First-principles data

SrCrMn2F8 (space group Cmmm), (100) surface, 10.5 Å film by r2SCAN (remark: not the ground state) → ionization potential (IP) 3.80 eV
MgS(100) (space group #136), film 10.2 angstroms in thickness by revTPSS → ionization potential (IP) 6.67 eV
α-cristobalite AlPO4(110), film 5.1 angstroms in thickness by r2SCAN → ionization potential (IP) 8.81 eV
Cd3SnSe4(100) (space group #121), film 15.6 angstroms in thickness by N12 → ionization potential (IP) 4.77 eV